Simulation summary

single-layer MoS2 with an amorphous HfO2 overlayer, interstitial H (charge +1; 5.4 Å into the amorphous HfO2 from the interface; nearest its centre are H at 0.0 Å, O at 1.0 Å and O at 1.7 Å) in a stack by PBEsol on HSE06+D3(BJ) geometries (remark: atoms' shifts narrowly missed their lab check; one small model of the interface) => defect-induced O 1s BE shift in the initial-state approximation (one atom, 3.3 Å from the defect center) 0.18 eV, defect-induced O 1s BE shift without final-state effects (one atom 3.4 Å from the defect center, lower signed value of the 2 site types there) 0.16 eV, initial-state ΔBE(O 1s) due to the defect (single atom, higher ΔBE of 2 site types 3.4 Å from defect center) 0.40 eV
aqueous conversion of [Sc(C2H5O7P2)(H2O)4] (pentagonal bipyramidal, singlet, ligand bound by 3 phosphoryl O, protonated at alcohol O and phosphoryl O) to [Sc(C2H6O7P2)(OH)(H2O)3] (octahedral, singlet, ligand bound by 2 phosphoryl O, protonated at alcohol O and phosphoryl O ×2), balanced by liquid water; ligand, in any protonation state: 1-hydroxyethane-1,1-diphosphonate by LC-ωPBE-D3(BJ)/SMD//B3LYP-D4 with no outer waters (remark: not checked against measurements) => standard Gibbs free energy change at 25 °C 5.1 kJ/mol
SiH3F* → SiH2F* + H* on the Ni/Si-terminated NiSi(010) surface (lattice parameters b < a < c) by optB88-vdW//rev-vdW-DF2 (remark: the same calculation in rev-vdW-DF2 missed its lab check; the barrier may be too low, as DFT didn't follow the whole path) => intrinsic activation energy of the surface step, from the adsorbed reactant 0.14 eV, TS energy vs. gas-phase reactant -0.64 eV
wurtzite gallium(III) nitride (space group P6_3mc), defect pair of a F-for-N substitution and a Mn-for-Ga substitution, charge -1, spin 5/2, about C1 symmetry, nucleus: Ga with 4 N at 1.91 to 1.96 Å, 3.19 Å from the atom with the most spin by DD-PBE0 on HSE06 geometries => e²qQ/h for ⁶⁹Ga -9.28 MHz, integrated spin magnetization in the atom's Voronoi volume 0.008 electrons
Sn(NMe2)4 adsorbed on bare hexagonal La2O3(0001), molecular adsorbate, areal density 0.83 nm⁻² by rev-vdW-DF2//r²SCAN+rVV10 (remark: not checked against measurements) => electronic adsorption energy ΔE_ads, exothermic negative -1.94 eV
polar o-phase (Pca21) Hf0.5Zr0.5O2 (001) film with 6 layers of metal ions and vacuum on both sides, polar along c, Hf and Zr alternating plane by plane, 1×2 supercell, 2 OH⁻ added to the positive end and 2 H⁺ added to the negative end of the polarization, 1 Ca replacing Hf and 1 missing O per 53 Å² cell, dopants placed in the middle layers by r²SCAN on r²SCAN+rVV10 geometries (remark: not checked against measurements; includes a rearrangement of a face) => E_sol(Ca) per Ca, rocksalt CaO absorbed, monoclinic HfO2 expelled -0.030 eV per Ca
gaseous CHF2I, name: difluoroiodomethane by binary-encounter-Bethe (BEB) theory on G0W0 levels//ωB97X-D3(BJ) (remark: not checked against measurements) => k_ion (Maxwellian electrons, kBT = 2 eV) 2.7e-16 m³/s, k_ion (Maxwellian electrons, kBT = 3 eV) 2.1e-15 m³/s, k_ion (Maxwellian electrons, kBT = 5 eV) 1.3e-14 m³/s, k_ion (Maxwellian electrons, kBT = 10 eV) 6.5e-14 m³/s
clean InP(110) surface, reaction GeH4(g) → GeH3* + H* (dissociative adsorption; GeH3 goes to the In atom and H to the P atom) at two bonded surface atoms (bare In and bare P), in-plane supercell area 1.47 nm² by rev-vdW-DF2//r²SCAN+rVV10 (remark: not checked against measurements) => adsorption energy before reaction, E(adsorbed) − E(separated) -0.30 eV, overall reaction energy, from the separated reactants to the product -0.35 eV, energy of the product at the best site found, relative to the separated reactants -0.75 eV
Ba-doped m-Hf0.25Zr0.75O2 (P21/c), 3.12 cat% Ba, with 1.56% compensating O vacancies, 0 GPa, Zr24Hf7BaO63 quasirandom supercell, single configuration by HSE06 on r²SCAN+rVV10 geometries (remark: not checked against measurements) => calculated E_gap (counting any defect levels) 5.30 eV
amorphous In-Ga-Zn oxide (In:Ga:Zn = 3:2:1), Ga atom (neighbours O at 1.84, 1.90, 1.93 and 1.95 Å; H at 1.69 Å; nearest metal Zn at 2.93 Å; 1.69 Å from the defect) at an O vacancy with one H 6.8 Å away (charge +1; as H on metal; the missing O was bonded to 2 In, 1 Ga and 1 Zn; the metals nearest to the vacant site are Zn at 1.9 Å, In at 1.9 Å, Ga at 2.3 Å, In at 2.5 Å and In at 3.4 Å) by LAK ΔSCF on r²SCAN geometries (remark: not checked against measurements; a learned potential made the glass; includes a lasting rearrangement of the glass; without the cell's charged background, about 0.2 eV higher per unit of positive charge) => Ga 2p binding energy relative to the average for gallium in the defect-free film -0.45 eV
a-SiO2 with a free-OH surface coverage of 1.4 groups/nm², etch step (*O)2SiF2 + HF(g) → (*O)SiF3 + *OH (HF breaking the Si-O back bond; once the site has reacted with 1 HF), attack on the 1.59 Å bond of the Si with pre-reaction bonds to F (1.58, 1.58 Å) and O (1.59, 1.61 Å), in a cell of 1.45 nm² by rev-vdW-DF2//r²SCAN+rVV10 (remark: r2SCAN+rVV10 missed its lab check on barriers; one patch of a glass that a learned potential made; one site of one small amorphous model; the surface is metastable, as it has a lower form) => activation energy from the adsorbed state 0.95 eV, ΔETS vs. isolated reactants 0.48 eV, overall activation barrier ΔE‡ (largest uphill difference between any state and a subsequent one) 0.95 eV
bimolecular gas-phase insertion step SiF2 + SiCl(CH3)3 → CH3Si(CH3)2SiClF2 by ωB97X-D3(BJ) => entropy of the singlet transition state relative to the separated reactants at 298 K and 1 bar -171.5 J/(mol K), ΔZPE‡ (singlet, relative to separated reactants) 4.7 kJ/mol
cyclo[C(CH2CH3)CH2CH2CH2CH2]* + * → cyclo[C(CH2CH3)CH2CH2CH2CH]* + H* over Rh(100) by harmonic transition-state theory on r²SCAN+rVV10//rev-vdW-DF2 (remark: the same calculation in rev-vdW-DF2 missed its lab check on barriers) => log10 of the forward rate constant in s⁻¹ at 200 °C 13.0, log10 of the forward rate constant in s⁻¹ at 300 °C 13.1, log10 of the forward rate constant in s⁻¹ at 400 °C 13.1, log10 of the site-normalized backward rate constant in s⁻¹ at unit coverages, 300 °C 5.8
the reaction HCHO* → HCO* + H* on Ru(0001) precovered with 9.8 CO per nm², 1.02 nm² cell by harmonic transition-state theory on RPBE//rev-vdW-DF2 => log10 of the forward rate constant in s⁻¹ at 200 °C 7.5, log10 of the forward rate constant in s⁻¹ at 300 °C 8.3, log10 of the forward rate constant in s⁻¹ at 400 °C 8.9, log10 of the site-normalized backward rate constant in s⁻¹ at unit coverages, 300 °C 6.5
amorphous oxide of Ga and Zn in the atomic ratio 2:1, Ga atom (bonded to 4 O; 3.71 Å from the defect) at an O vacancy (charge +2; the missing O was bonded to 3 Ga; nearest metals Ga at 2.0 Å, Ga at 2.5 Å, Ga at 3.1 Å, Ga at 3.5 Å and Ga at 3.5 Å) by HSE06 on r²SCAN geometries (remark: such values missed their lab check; a learned potential made the glass; the sign means little, as η is near 1) => ⁷¹Ga quadrupolar coupling constant C_Q 11.1 MHz
F on O's site in amorphous In-Zn oxide (In:Zn = 1:1), at an O site originally bonded to Zn at 1.95 Å, In at 2.05 Å, In at 2.11 Å by r2SCAN (remark: a learned potential made the glass; not checked against measurements; one site in one model; includes a lasting rearrangement of the glass) => Fermi level, counted upwards from the conduction band minimum, at which the ion takes two electrons and parts into a neutral O vacancy and a distant ion (charge +1) 0.94 eV
Ge(100)-(2×1), with one SH and one H on each dimer, and every SH on the same side of the row, etch step (*Ge)2(*GeH)Ge(SH) + HBr(g) → (*Ge)2GeBr(SH) + *GeH2 (HBr breaking the Ge-Ge dimer bond), at a site where one Ge atom starts bonded to S at 2.26, Ge at 2.45, Ge at 2.46, Ge at 2.50 Å, 1.28 nm² cell by r²SCAN+rVV10 => r(Ge-Br) at the TS, bond formed 3.43 angstrom, r(Ge-H) at the TS, bond formed 1.81 angstrom, bromine-hydrogen distance in the transition-state geometry, for the bond that breaks 2.02 angstrom, Ge-Ge interatomic distance at the saddle point, a bond the reaction breaks 3.06 angstrom, ω_imag at the TS, lower bound on its absolute value 594 cm^-1
(2×1)-reconstructed silicon (100) surface with one fluorine atom bonded to each dimer atom, one impact of a neutral 25 eV Cl atom, normal-incidence trajectory, lateral offset 1.31 Å from Si (2.5 Å below top) and 0.63 Å from Si (3.9 Å below top), T = 0 K by r²SCAN molecular dynamics (remark: one trajectory, not a mean) => residual kinetic energy of the retained atoms when the run ends at 377 fs 5.55 eV, increase in potential energy at the end of the 377 fs run 9.16 eV, total energy absorbed by the damping that represents the bulk at the final time of 377 fs 10.10 eV
bare monoclinic ZrO2(-111), surface O atom (bonded to 3 Zr, and to Ti of the adsorbate; 0.4 Å below the adsorbate-free surface's top heavy atom) beside intact adsorbed Ti(NMe2)4, coverage 0.75 per nm² by r²SCAN on r²SCAN+rVV10 geometries => initial-state Bader charge of O (no core hole) -1.37 e, O Bader charge (core-hole state, incl. hole charge) -0.84 e
splitting of the Ge-H bond of the SiGe model compound GeH2(SiH3)-H by the F⁻ anion in water, 3 additional explicit water molecules, 1 M etchant, direct pathway without adduct formation by DLPNO-CCSD(T)/CBS//B3LYP-D4 plus ωB97M-V/SMD solvation (remark: this method missed its lab check; ωB97M-V's barriers for Ge and SiGe are far above those from measured etch rates) => log10 of the per-bond transition state theory rate in s⁻¹ at 25 °C in 1 M etchant -19.8
a-InGaZnO4 (6.9 OH/nm²), surface Zn atom (bonded to 5 O; 3.2 Å below the adsorbate-free surface's top heavy atom) beside the adsorbed product of the step O-H* + O-AlMeCl* → (O)2AlCl* + CH4 (earlier: AlMe2Cl monomer binds at O-H and loses Me as CH4), adsorbed at an areal density of 0.86/nm² by HSE06 ΔSCF on r²SCAN+rVV10 geometries (remark: its lab check passed, but had no case like this; one small patch, and a learned potential made the glass; the surface is metastable, as it has a lower form; the product may have lower forms) => Zn 2p3/2 binding energy shift relative to the substrate peak 0.21 eV
In_As near the HfO2/In-terminated InAs(001) interface, 5.0 Å into the InAs from interface 2, the lower cation-terminated (001) face of InAs against HfO2, at a site bonded to 4 In by HSE06 (remark: one site in one model; one charge is only metastable; includes a wider rearrangement of the stack; its depth differs with its charge; this method missed its lab check; includes rebonding) => ΔQ (+4/+1) 25.7 amu^½ Å
ZB gallium(III) arsenide, Rh-for-Ga substitution, total magnetic moment 0 μB for q = +2 and 1 μB for q = +1 by DD-r²SCAN => (2+/+) charge transition level above the VBM 0.03 eV, (2+/+) charge transition level below the CBM 1.32 eV
interstitial H in a non-crystalline In-Ga-Sn mixed oxide (In:Ga:Sn = 4:1:1 by moles of metal) by HSE06 (remark: a learned potential made the glass; not checked against measurements; the RPA puts such levels lower in energy) => standard deviation σ of the site-resolved (+1/-1) charge-state transition levels (hydride centers only at charge -1) 0.25 eV
pre-reaction complex of the gas-phase ligand exchange TaH(CH3O)4 + BH3 → TaH2(CH3O)3 + BH2OCH3, singlet state by ωB97X-D3(BJ) => interatomic distance R(Ta-O) for the bond cleaved during the reaction 1.89 angstrom, Mayer bond order for the tantalum–oxygen bond that undergoes cleavage in the reaction 1.15, interatomic distance R(B-H) for the bond cleaved during the reaction 1.27 angstrom, Mayer bond order for the boron–hydrogen bond that undergoes cleavage in the reaction 0.64, r_Ta–H (bond formed during the reaction) 2.04 angstrom, Mayer bond order of the Ta–H bond formed in the reaction 0.29
tetragonal ordered Ga0.5Al0.5Sb (space group P-4m2), Pt-for-Ga substitution, chemically ordered alloy by r²SCAN+rVV10 (remark: this charge state isn't settled) => r_min(Pt–Sb), charge state q = +1 2.56 angstrom, magnitude of the Pt displacement from its lattice site for defect charge +1 0.15 angstrom, r_min(Pt–Sb), charge state q = -1 2.58 angstrom, magnitude of the Pt displacement from its lattice site for defect charge -1 0.05 angstrom
W adatom on the terminating Si layer of the C11b WSi2(112) slab, terminating atoms displaced, lowest energy found at the periodicity of the truncated bulk by r²SCAN + transition-state theory with r²SCAN vibrations (remark: this method missed its lab check on pure metals' adatoms; its lowest form is W on Si's site plus Si adatom; a lower path may exist; may depend on the cell's size; uses lower magnetic states in which it wasn't relaxed; this form of the face wouldn't be stable in equilibrium) => log10 of the in-plane defect diffusivity perpendicular to [11-1] in cm²/s at 300 °C -14.0
perovskite SrZrO3 with 1 Zr replaced by Sc and 1 O by F in a supercell of 8 formula units, lowest-energy config. found, stress = 0, SG P1, pseudocubic a ≤ b ≤ c by PBEsol (remark: not checked against measurements; includes local shifts around the defects) => polar displacement parallel to a averaged over zirconium sites 0.002 angstrom, average Zr polar off-centering along b 0.022 angstrom, average polar displacement of Zr along c 0.005 angstrom
Al2O3 on (0001)-oriented Al0.25Ga0.75N, added F atom (bonded to 1 Al at 1.91 Å; 1.4 Å into the Al0.25Ga0.75N from the interface at the Ga face (0001) of Al0.25Ga0.75N) at an N vacancy with added F (charge +2; 1.4 Å into the Al0.25Ga0.75N from the interface at the Ga face (0001) of Al0.25Ga0.75N) in a stack by HSE06 (remark: one small model of the interface; the glass has partly ordered) => net charge on F from ground-state IAO population analysis -0.46 e
amorphous phase of In-Ga-Zn-O with 4:1:1 cation stoichiometry, In atom (neighbours O at 2.07, 2.08, 2.15 and 2.18 Å; nearest metal In at 3.16 Å; 1.89 Å from the defect) with the most spin in its sphere at an O vacancy with one H 4.0 Å away (charge 0; as H on metal; the missing O was bonded to 3 In and 1 Ga; the metals nearest to the vacant site are In at 1.8 Å, In at 1.9 Å, In at 2.5 Å, In at 3.3 Å and In at 3.4 Å) by r2SCAN (remark: a learned potential made the glass; it may ionize in a larger cell; this form is never the stable one in HSE06) => integrated s spin density within the atom's PAW sphere 0.057 electrons, spin-up minus spin-down p occupancy of the atom's PAW sphere 0.048 electrons, d-orbital spin population in the atom's PAW sphere 0.011 electrons
aqueous oxidation of the Si-Ge bond of SiH-Ge at a corner of a ten-atom cage cut from silicon and capped with H, as on a (111) face, with Si elsewhere (a cluster model of SiGe) by peracetic acid, 3 extra explicit waters, c(etchant) = 1 mol/L, oxidation in one step by ωB97M-V/SMD//B3LYP-D4 (remark: this method missed its lab check; ωB97M-V's barriers for Ge and SiGe are far above those from measured etch rates) => gas-phase electronic energy component of the Gibbs free energy of activation at 25 °C 129.1 kJ/mol, continuum solvation term of the activation Gibbs energy ΔG‡ at 25 °C -63.2 kJ/mol, ZPE correction to the activation free energy at 25 °C -1.4 kJ/mol, ΔH_therm contribution to ΔG‡(25 °C) 2.0 kJ/mol, -TΔS term in the Gibbs free energy barrier at 25 °C 53.9 kJ/mol
4H-silicon carbide (space group P6_3mc), Si self-interstitial, 4H polytype, charge +1, spin 1/2, about C1 symmetry, nucleus: C with 5 Si at 1.86 to 2.04 Å, 2.0 Å from the atom with the most spin by HSE06 (remark: this charge is never the stable one; probably depends on the cell's size; sensitive to the k-mesh; rough, as it's sensitive to the k-mesh) => smallest-magnitude principal value of the ¹³C hyperfine tensor 67.3 MHz, ¹³C hyperfine principal value A2 (intermediate in magnitude) 69.8 MHz, largest-magnitude principal component of the carbon-13 HFC tensor 71.2 MHz, part of the ¹³C hyperfine constant a_iso due to core-electron spin polarization 2.12 MHz